Calculations on CuSn4Se4I (P3m1) with HSEsol yield a net moment of 0.00 μB per atom.